First-principles data

When Ge on Ir's site at the 1/2⟨110⟩ 60° dislocation in Ir (Fm-3m) (Burgers vector 1/2⟨110⟩, line along ⟨110⟩, glide plane (111), one defect per 8.1 Å of line) is calculated with PBEsol, the distance of the lowest-energy site from the dislocation core centre is 3.5 Å.